{"formula": "AlN", "sg": "F-43m", "case": "Ca on Al's site at the intrinsic stacking fault on (111), charge -1", "xc": "r2SCAN (VASP)", "remark": "not checked against measurements; uncertain by about 0.02 eV from the potential step across the fault", "dopant segregation energy at the site closest to the fault plane, taken from the side of the polar fault with the lower dopant energy, negative values meaning segregation is favored [eV]": 0.184, "minimum segregation energy over sites near the planar fault, for the side of the polar fault on which the defect has the lower energy, negative if bound to the fault [eV]": -0.085}
{"formula": "cubic Ag", "sg": "Fm-3m, cubic", "case": "substitutional Al solute on the Ag site at a coherent (111) twin boundary", "xc": "RPBE on rescaled r2SCAN geometries (VASP)", "remark": "not checked against measurements", "E_seg at the site nearest the fault plane, negative for binding [eV]": -0.016}
{"formula": "Pd_Co in CoSi(100) (Co/Si-terminated, site depth 3.0 Å)", "xc": "rev-vdW-DF2", "remark": "this method missed its lab check on pure metals", "segregation energy relative to the equivalent site 4.3 Å below the surface (negative if this site is favored) [eV]": -0.13}
{"formula": "Ti", "sg": "P63/mmc", "case": "Fe on Ti's site at the top of the slip by 1/3[-12-10] on (10-10)", "xc": "RPBE on r2SCAN geometries", "remark": "not checked against measurements", "E_seg at the site nearest the fault plane, negative for binding [eV]": -0.023, "ΔE_seg (most favorable site near the fault, negative = segregation favored) [eV]": -0.301}
{"formula": "Hf substituting for one Al atom at a depth of 2.9 Å in Al-terminated NiAl(100)", "xc": "r2SCAN+rVV10 on rescaled rev-vdW-DF2 geometries", "remark": "the same calculation in rev-vdW-DF2 missed its lab check on pure metals", "segregation energy relative to the equivalent site 5.7 Å below the surface (negative if this site is favored) [eV]": -0.25}
{"formula": "hexagonal Hf", "sg": "P6_3/mmc, hexagonal", "case": "Ge solute atom at an Hf lattice site near the I2 SF on (0001)", "xc": "DFT (r2SCAN)", "remark": "not checked against measurements", "E_seg at the site nearest the fault plane, negative for binding [eV]": -0.367}
{"formula": "Sb substituting for one Si atom at a depth of 0.4 Å in Sc-terminated ScSi(010)", "case": "cell axes ordered c < a < b, Sb displaced from the lattice site after relaxation", "xc": "rev-vdW-DF2", "remark": "this method missed its lab check on pure metals; run without spin, though it may be magnetic; reference state: run without spin, though it may be magnetic", "segregation energy relative to the equivalent site 5.4 Å below the surface (negative if this site is favored) [eV]": -0.78}
{"formula": "cubic Pt", "sg": "Fm-3m, cubic", "case": "substitutional Fe solute on the Pt site at a coherent (111) twin boundary", "xc": "DFT (r2SCAN)", "remark": "not checked against measurements", "E_seg at the site nearest the fault plane, negative for binding [eV]": 0.032, "ΔE_seg (most favorable site near the fault, negative = segregation favored) [eV]": -0.022}
{"formula": "Ga_Ti defect 1.1 Å beneath the Si/Ti-terminated (0001) surface of Ti5Si3", "xc": "RPBE on rescaled rev-vdW-DF2 geometries", "remark": "the same calculation in rev-vdW-DF2 missed its lab check on pure metals; reference state: run without spin, though it may be magnetic", "segregation energy relative to the equivalent site 3.8 Å below the surface (negative if this site is favored) [eV]": -0.06}
{"formula": "hexagonal Os", "sg": "P6_3/mmc, hexagonal", "case": "vacant osmium site at a basal (0001) fault of type I2", "xc": "PBEsol on r2SCAN geometries", "remark": "not checked against measurements; the reference site may not be converged", "E_seg at the site nearest the fault plane, negative for binding [eV]": -0.301}
{"formula": "Mg substituted for one N atom in the top plane of the N-terminated ε-TaN(10-11) surface", "case": "structural relaxation displaces magnesium from the site", "xc": "r2SCAN+rVV10 on rescaled rev-vdW-DF2 geometries", "remark": "the same calculation in rev-vdW-DF2 missed its lab check on pure metals; reference state: metastable, as a structure with a displaced host atom lies over 1 eV lower", "segregation energy relative to the equivalent site 4.8 Å below the surface (negative if this site is favored) [eV]": -8.65}
{"formula": "Zr", "sg": "P63/mmc", "case": "Os on Zr's site at the I2 stacking fault on (0001)", "xc": "PBEsol on r2SCAN geometries", "remark": "not checked against measurements; a lower structure may be missing; may be too low, as whole planes slid", "E_seg at the site nearest the fault plane, negative for binding [eV]": 0.033, "ΔE_seg (most favorable site near the fault, negative = segregation favored) [eV]": -0.283}